| formula | case | functional | remark | result |
|---|---|---|---|---|
| amorphous SiO₂ with a surface concentration of 1.4 free –OH sites/nm² | etch step (*O)3Si(OH) + HF(g) → (*O)2SiF(OH) + *OH (HF breaking the Si-O back bond, with a neighbouring group of the surface as the proton's relay), reaction site: Si, initial bonds to O: 1.62, 1.64, 1.64 and 1.66 Å, bond broken: 1.64 Å, cell area: 1.45 nm² | HSE06-D3(BJ)//r2SCAN+rVV10 with a ωB97M-V cluster correction | r2SCAN+rVV10 missed its lab check on barriers; one patch of a glass that a learned potential made; one site of one small amorphous model; other bonds change too; the surface is metastable, as it has a lower form | reaction barrier measured from the adsorbed initial state 1.62 eV; transition-state energy minus the sum of the isolated reactant energies 1.05 eV; back-reaction barrier 2.11 eV |
| slab of Ge(111) whose top-layer atoms are each capped with one H | etch step (*Ge)GeH3 → *GeH + GeH2(g) (GeH2 leaving), periodic slab with a lateral area of 1.25 nm² | HSE06-D3(BJ)//r2SCAN+rVV10 with a CCSD(T) cluster correction | r2SCAN+rVV10 missed its lab check on barriers; a lower path may exist; the products lie above the transition state; the saddle covers only part of the step | reaction barrier height 1.75 eV; overall Ea (max. rise from any state to a later one, incl. desorption) 2.34 eV |
| β-Si₃N₄(0001) surface with 6.0 OH/nm² and 6.0 NH/nm² | reaction O-H* + AlMe3 → O-AlMe2* + CH4 (first ligand exchange), periodic cell with a 1.50 nm² cross section | RPBE//r2SCAN+rVV10 | r2SCAN+rVV10 missed its lab check on barriers | ΔE‡ relative to the adsorbed reactants 0.54 eV; energy of the activated complex with the isolated reactants taken as zero 0.44 eV; reverse activation energy relative to the adsorbed products 1.82 eV |
| NH₂-functionalized Si(100)-(2×1) with one NH₂/H pair on each dimer, identically oriented throughout the row | reaction N-H* + ZrCp(NMe2)3 → N-Zr(C5H5)(NMe2)2* + HNMe2 (first ligand exchange), periodic cell with a 1.18 nm² cross section | r2SCAN+rVV10 | this method missed its lab check on barriers | ΔE‡ relative to the adsorbed reactants 0.40 eV; energy of the activated complex with the isolated reactants taken as zero -0.36 eV; reverse activation energy relative to the adsorbed products 0.57 eV; overall Ea (max. rise from any state to a later state, incl. desorption) 0.40 eV |